First-principles data

- WFeCo4 (space group F-43m): LDA (VWN) electronic density of states near the Fermi level (within about 0.4 eV) 1.373 states/eV per atom, degree of spin polarisation around EF -44.46 %, maximum atom-resolved spin moment 2.347 μ_B
- Nb₂Ta₂AlGa (space group P6̄m2, no. 187), 1/1 superlattice: DFT-PBEsol electronic density of states near the Fermi level (within about 0.4 eV) 0.725 states/eV per atom
- Nb5Mn (space group Cmmm): LDA (VWN) electronic density of states near the Fermi level (within about 0.4 eV) 1.058 states/eV per atom
- ZrHfCrSe (space group Amm2, no. 38), 1/1 superlattice: DFT (LDA) electronic density of states near the Fermi level (within about 0.4 eV) 0.795 states/eV per atom